Simulation summary

1. clean Co(0001), reaction [C2H3O2]* + MoCl5 → Cl* + [C2H3O2]MoCl4* at a full inhibitor layer of acetic acid (bound by AcOH → C2H3O2* + ½ H2; 6.8 per nm²), 1.47 nm² cell, gas at 10 Pa: transition-state theory on rev-vdW-DF2//r²SCAN+rVV10 (remark: not checked against measurements; a chelated product may be lower; a product has no bond to the surface, and might desorb; an unconfirmed saddle; each molecule is taken to wait as the bound ion; the adsorbed precursor is ionized, so this holds only at about one per cell; the product can fall back, so it assumes a further step that takes 1 s; with estimated vibrations) log10 of the net rate per site in s⁻¹ at 250 °C, ignoring competing reactions -7.9, log10 of the net rate per site in s⁻¹ at 400 °C, ignoring competing reactions -6.3, log10 of the net rate per site in s⁻¹ at 550 °C, ignoring competing reactions -5.3
2. charge-compensated Ba-doped tetragonal Hf0.5Zr0.5O2 (P42/nmc) with Ba on 3.12% of cation sites and vacancies on 1.56% of O sites, clamped to the polar phase's (111) plane at -1% biaxial strain, in its own lowest orientation, one quasi-random Zr16Hf15BaO63 cell: LDA (remark: not checked against measurements; the tetragonal cell is distorted, and is tetragonal only on average) mean optical dielectric constant 5.35
3. the aqueous cleavage of the Si-Ge bond of Si(OSiH3)2(GeH3)-GeH3 (a cluster model of SiGe under its native oxide) by OH⁻, 3 further explicit waters, etchant at 1 mol/L, associative path: PBE0-D3(BJ)/SMD//B3LYP-D4 (remark: this method missed its lab check; ωB97M-V's barriers for Ge and SiGe are far above those from measured etch rates) largest free energy barrier at 25 °C measured from the reactants or any preceding minimum 41.7 kJ/mol, log10 of the per-bond transition state theory rate in s⁻¹ at 25 °C in 1 M etchant 5.5
4. a-InGaZnO4 at a low density of 5.53 g/cm³, Zn atom (bonded to 4 O; 3.16 Å from the defect) at an O vacancy holding one H (charge -1; as H on metal; the missing O was bonded to 2 In and 1 Ga; nearest metals In at 1.9 Å, Ga at 1.9 Å, In at 2.1 Å, Zn at 3.9 Å and Zn at 3.9 Å): LAK on r²SCAN geometries (remark: such values missed their lab check; a learned potential made the glass; metals trap two of the electrons, and in HSE06 such forms are almost never as stable as charge +1) ⁶⁷Zn quadrupole coupling C_Q (eQV_zz/h) -8.5 MHz
5. SiH⁻ formation through loss of neutral SiH3 in DEA to gaseous SiH3SiH: ωB97M-V//ωB97X-D3(BJ) (remark: not checked against measurements) Eth (thermochemical, 0 K) 1.55 eV
6. In adatom on suspended single-layer 1H-MoS2 with a single Re_Mo substitution, where it lands, in a periodic sheet of 81 atoms: r²SCAN+rVV10 ε_HOMO relative to E_vac on the atom's side -4.40 eV, LUMO level, with the atom-side vacuum level as zero -4.00 eV
7. monolayer of WSe2 atop a polar In2S3 monolayer isostructural with α-In2Se3, 2×2 on √3×√3 cells, rotated by 30°, the polar layer strained to fit, the polar layer's dipole away from WSe2, which lies on its sixfold side: r²SCAN+rVV10 (remark: not checked against measurements; rough, as the gap is nearly or fully closed) valence band maximum relative to the vacuum above (at K in the supercell's folded zone) -5.348 eV, contribution of layer 1 from the bottom to the valence band maximum 0.00 %, contribution of layer 2 from the bottom to the valence band maximum 100 %, vacuum-aligned CBM (top-surface vacuum, supercell Γ) -5.330 eV, layer 1 contribution to the CBM (layers counted from the bottom) 73 %, layer 2 contribution to the CBM (layers counted from the bottom) 27 %
8. the gas-phase dissociative electron attachment e⁻ + CoF(CO) → Co(CO) + F⁻: ωB97M-V//ωB97X-D3(BJ) (remark: not checked against measurements; spin-contaminated) Eth (thermochemical, 0 K) 2.19 eV
9. Ni-site vacancy in a-Ni55W45, mean over sites: PBEsol on r²SCAN geometries (remark: not checked against measurements; a learned potential made the glass; sites were chosen for an easy hop of the host's atom) energy to form the vacancy, with the removed Ni atom placed in bulk Ni 1.53 eV
10. HfF3(NH2) → HfF3 + NH2 (gas phase): CCSD(T)//ωB97X-D3(BJ) (remark: not checked against measurements) bond dissociation energy (BDE) at 0 K 4.62 eV
11. one Bi atom on substrate-free monolayer 1H-MoTe2 with one vacant Mo site, at the transition state for passing through: r²SCAN+rVV10 out-of-plane distance from the center plane of the sheet 1.85 Å, Bi Bader charge 0.36 e, μ_Bi (Hirshfeld) 0.60 μ_B, net spin magnetization 1 μ_B, minimum Bi–Te distance 2.77 Å, energy penalty for distorting the sheet 2.07 eV
12. the gas-phase ion-pair formation e⁻ + OsH → Os⁺ + H⁻ + e⁻: ωB97M-V//ωB97X-D3(BJ) (remark: not checked against measurements) Eth (thermochemical, 0 K) 10.36 eV
13. sapphire (aluminum oxide), sulfur atom occupying an oxygen lattice site, net spin 1 μB at charge +5 and 0 μB at charge +4: r2SCAN (remark: it has rearranged away from the named sites; an unsure charge correction) ΔQ (+5/+4) 2.22 amu^½ Å, largest shift in atomic position between the relaxed +5 and +4 charge states 0.28 Å
14. thermal atomic layer deposition of iridium on the Ir(111) surface from Ir(Me-amd)(CO)2 and HCOOH, doses: 10 Pa for 2 s then 100 Pa for 10 s, with 5 s purges, Me-amd: N,N'-dimethylacetamidinate: a mean-field microkinetic model on optB88-vdW//rev-vdW-DF2 (worse than guessing on published processes) (remark: this model missed its lab check; the model has no sink for the precursor's carbon, so any that stays limits growth; no growth of Ir, with solid C favoured; that may be false, as this functional puts deposition too far uphill) net Ir growth per cycle at 100 °C 0.085 atoms/nm²
15. an adatom of I on free-standing monolayer 2H-MoS2: rev-vdW-DF2 (remark: not checked against measurements) binding energy of the free neutral atom to the sheet (positive if bound) 0.65 eV
16. Si(100)-(2×1), with one OH and one H on each dimer, and every OH on the same side of the row, reaction aniline → NHPh* + H* (by N-H scission, opening one of the surface's Si-Si bonds), 1.18 nm² cell, gas at 10 Pa: transition-state theory on HSE06-D3(BJ)//r²SCAN+rVV10 (remark: r2SCAN+rVV10 missed its lab check on sticking probabilities; the saddle covers only part of the step) Arrhenius activation energy of the surface reaction starting from the adsorbed state at 250 °C 1.22 eV, log10(k/s⁻¹) from the adsorbed state at 250 °C 1.1, common logarithm of the rate coefficient for the reverse process (per second) at 250 °C 0.5, log10(r_fwd / s⁻¹) per site at 250 °C, reverse reaction neglected -5.3